formula & space group & theory & result \\
\hline
Pu$_2$O$_2$Cl$_5$ & Cmmm & r2SCAN+U & μ_0M_s 0.34 T; P(E$_F$) 100 % \\
CrSnVO$_6$ & P4$_2$nm & r2SCAN+U & electric field gradient V$_{zz}$ at V 1.58 ×10²¹ V/m²; (V$_{xx}$ − V$_{yy}$)/V$_{zz}$ at the V site 0.72; size of the V NMR quadrupolar coupling C$_Q$ 1.98 MHz; position of the highest-frequency peak in the vanadium NQR spectrum 0.402 MHz \\
Sc$_2$AuAl$_3$ & Pmm2 & r²SCAN & C$_{abs}$/V of a small sphere in water (400–700 nm) 17 μm²/μm³; C$_{abs}$/V of a small sphere in water (700–1350 nm) 5.5 μm²/μm³ \\
cotunnite-type manganese difluoride & - & r2SCAN+U & spacing between the uppermost valence band and the next one of like spin 0.02 eV \\
HfCuGe & I4/mmm & r²SCAN & shear modulus G 87.1 GPa; Young's modulus 218 GPa; Poisson's coefficient ν 0.25; ρ 11 g cm⁻³; inverse volume compressibility 148 GPa; universal anisotropic index 0.40 \\
BaFeSn2F8 & P-1 & r2SCAN+U & electron effective mass m* along a direction tilted 20° from the reciprocal axis b* 0.73 m_0; electron effective mass along a direction 14° from [1−11] 0.85 m_0; electron effective mass along a direction 18° from [10−1] 4.4 m_0 \\
K$_2$VH$_2$F$_8$ & P2$_1$/c & r2SCAN+U & average spin moment per V atom including induced moments 1 Bohr magnetons \\
NaYTe$_4$O$_{10}$ & P4$_2$/nbc & r²SCAN & mean atoms-in-molecules (AIM) charge on Na 0.88 e; mean atoms-in-molecules (AIM) charge on Y 2.29 e; mean atoms-in-molecules (AIM) charge on Te 2.38 e; mean atoms-in-molecules (AIM) charge on O -1.27 e \\
SrCa2F7 & C2/m & r2SCAN shifted to the HSE06 gap & real part of the refractive index at 589 nm with the electric field 47° off the a axis 1.45; refractive index along the b axis at 589 nm 1.45; refractive index n for 589 nm light polarised at 43° to the c axis 2.51 \\
ScCo$_2$NiB & P4/mmm & r²SCAN & resistivity–mean free path product along the worst axis 62.2 ×10⁻¹⁶ Ω m² \\
Ce$_2$NpTaN$_6$ & P2$_1$/c & r²SCAN & magnetic moment per atom 0.2 μB/atom \\
AgInTeSe & Cc & r2SCAN+rVV10 & electric field gradient V$_{zz}$ at Ag 2.26 ×10²¹ V/m²; (V$_{xx}$ − V$_{yy}$)/V$_{zz}$ at the Ag site 0.57; electric field gradient V$_{zz}$ at In -0.46 ×10²¹ V/m²; (V$_{xx}$ − V$_{yy}$)/V$_{zz}$ at the In site 0.85; size of the In NMR quadrupolar coupling C$_Q$ 8.59 MHz; position of the highest-frequency peak in the indium NQR spectrum 1.35 MHz \\
NaBaMoN3 & C2/c & r²SCAN & formation energy relative to the convex hull 1 meV per atom; cohesion energy 4.63 eV atom⁻¹; ρ 5.39 g cm⁻³ \\
Y$_4$Bi$_2$AsSe & P2/m & r2SCAN+rVV10 & bare intraband plasma frequency ħω_p 3.46 eV; minimum principal-axis bare plasma energy ħω_p,min 3.33 eV; energy of the lowest plasmon mode 15.61 eV; α$_s$ (opaque sample) 62 %; luminous transmittance of a 10 nm thick film 42 %; energy width ΔE of the hyperbolic window 0.00 eV \\
CaAgZn & Imm2 & r²SCAN & electric field gradient V$_{zz}$ at Ag 4.18 ×10²¹ V/m²; (V$_{xx}$ − V$_{yy}$)/V$_{zz}$ at the Ag site 0.01; electric field gradient V$_{zz}$ at Zn 0.82 ×10²¹ V/m²; (V$_{xx}$ − V$_{yy}$)/V$_{zz}$ at the Zn site 0.18; size of the Zn NMR quadrupolar coupling C$_Q$ 2.41 MHz; position of the highest-frequency peak in the zinc NQR spectrum 0.719 MHz \\
C$_{14}$H$_{10}$N$_2$O$_5$Zn & P2/c & r2SCAN+rVV10 & m*$_{DOS}$,h 18 m_0; 300 K effective density of valence-band states N$_V$ 2e+21 per cm³; energy separation ΔE to the next valence band 0.00 eV \\
BaVMoO$_6$ & C2 & r2SCAN+U shifted to the HSE06 gap & long-wavelength refractive index 2.16; ε$_{inf}$ 4.65; n(589 nm) 2.30; birefringence in the long-wavelength limit 0.255; refractive-index anisotropy at 589 nm 0.340; energy at which direct absorption first reaches 1 per micrometre 2.65 eV \\
GdMoC$_2$ & Pnma & r²SCAN & shear modulus G 103 GPa; Young's modulus 264 GPa; Poisson's coefficient ν 0.28; ρ 8.68 g cm⁻³; inverse volume compressibility 197 GPa; universal anisotropic index 0.38 \\
Nb$_2$Cr$_3$Si & R-3m & r²SCAN & bare intraband plasma frequency ħω_p 3.47 eV; energy of the lowest plasmon mode 21.36 eV; α$_s$ (opaque sample) 37 %; luminous transmittance of a 10 nm thick film 14 %; energy width ΔE of the hyperbolic window 0.00 eV; mean imaginary dielectric constant ε₂ due to interband transitions at wavelengths of 800 to 2500 nm 54 \\
MnFeZn$_4$ & P4/mmm & r²SCAN & bulk elastic modulus 98 GPa \\
NiCl3 & P312 & r2SCAN+U+rVV10 & electron band mass 9.30 m_0 \\
Ti$_6$CSb$_2$ & I4/mmm & r²SCAN & plasma energy 1.79 eV; RMS Fermi velocity 1.79 ×10⁵ m/s; λ × ρ$_0$ 30.3 ×10⁻¹⁶ Ω m²; ω$_p$,min 1.76 eV; largest principal plasma frequency 1.87 eV; best-axis ρλ 28.8 ×10⁻¹⁶ Ω m² \\
LaRhAs & I41md & r²SCAN & As 4s orbital occupancy per atom 1.5; E$_F$-referenced center of mass of the occupied As 4s partial DOS -11.19 eV; As 4p orbital occupancy per atom 3.6; E$_F$-referenced center of mass of the occupied As 4p partial DOS -3.35 eV \\
Zr4RhPd & Cmmm & r²SCAN & orbital-resolved DOS at E$_F$ for Zr 4d (eV⁻¹ per Zr atom) 0.64; orbital-resolved DOS at E$_F$ for Rh 4d (eV⁻¹ per Rh atom) 0.37; orbital-resolved DOS at E$_F$ for Pd 4d (eV⁻¹ per Pd atom) 0.23 \\